formula	method	remark	result
bcc vanadium(111) deposited on hexagonal tungsten disulfide (0001)	r²SCAN+rVV10	this method failed a lab check: work of separation	work of separation 1.58 J/m²
Ag(111) on TaC(001) (rock salt structure)	r²SCAN+rVV10	-	work of separation 1.68 J/m²; work of adhesion (at most twice the metal's surface energy) 1.68 J/m²; contact angle 69.1 degrees; spacing 2.63 Å
indium phosphide/MgSe₀.₉₃₇₅Te₀.₀₆₂₅ heterostructure grown on InP(110)	HSE06 + SOC	this method failed a lab check: barrier for electrons	electron barrier from the first layer into the second 0.755 eV
tetragonal Ir₃Si(001) deposited on tetragonal calcium hydride chloride (001)	r²SCAN+rVV10	this method failed a lab check: work of separation	work of separation 0.767 J/m²
P-6m2 GaSe(0001) on C2/m Lu2Si2O7(110)	r²SCAN+rVV10 with HSE06 band edges	-	valence offset (film less substrate) 2.37 eV; conduction offset (film less substrate) -2.58 eV
tetragonal AlGaAs₂(112) [zincblende (110)]/cubic rubidium sulfide (110) heterointerface	r²SCAN+rVV10 with HSE06 band edges	-	valence offset (film less substrate) 1.97 eV; conduction offset (film less substrate) 0.763 eV
cubic boron phosphide (110)/trigonal SrMg₂As₂(0001) heterointerface, coincidence cell 2	r²SCAN+rVV10 with HSE06 band edges	-	valence offset (film less substrate) -0.698 eV; conduction offset (film less substrate) -0.606 eV
tetragonal Nb₅Se₄(110) deposited on cubic cobalt disilicide (111)	r²SCAN+rVV10	-	work of separation 1.36 J/m²; shortest distance across 2.40 Å; contact potential -1.45 eV
fcc silver(111) deposited on tetragonal strontium molybdate (112)	r²SCAN+rVV10	this method failed a lab check: work of separation	work of separation 0.571 J/m²
tetragonal zinc diphosphide (001) deposited on tetragonal AlInP₂(001) [zincblende (100)]	r²SCAN+rVV10	-	work of separation 0.568 J/m²; shortest distance across 2.46 Å; interface dipole 0.0340 eV
cubic SiGe(110)/cubic rubidium chloride (110) heterointerface	r²SCAN+rVV10 with HSE06 band edges	-	valence offset (film less substrate) 4.22 eV; conduction offset (film less substrate) -1.07 eV
hexagonal Ta₅N₆(10-10) deposited on tetragonal Ba₂OTe(001)	r²SCAN+rVV10	this method failed a lab check: work of separation	work of separation 1.11 J/m²
R-3m Bi2Te2S(0001) on R-3m Al4C3(0001)	r²SCAN+rVV10	-	work of separation 0.365 J/m²; shortest distance across 3.21 Å; interface dipole 0.681 eV
trigonal Hf₂N₂S(01-11) deposited on hexagonal molybdenum ditelluride (0001), coincidence cell 2	r²SCAN+rVV10	-	work of separation 0.362 J/m²; shortest distance across 3.18 Å; interface dipole 0.178 eV
monoclinic arsenic triselenide (010) deposited on monoclinic bismuth diselenide (100)	r²SCAN+rVV10	-	work of separation 0.470 J/m²; shortest distance across 3.03 Å; interface dipole -0.257 eV
film of δ-NbN(100) on tetragonal scandium vanadate (110)	r²SCAN+rVV10 with HSE06 band edges	this method failed a lab check: a barrier's change between two metals on one substrate	electron barrier 0.368 eV; hole barrier 3.77 eV